DFT results

| Compound | Space group | System | Functional | Theoretical band gap [eV] |
|---|---|---|---|---|
| Ge2SiN4 | Imma, no. 74 | -0.75% biaxial strain in the (001) plane | DFT (PBEsol) | 2.28 |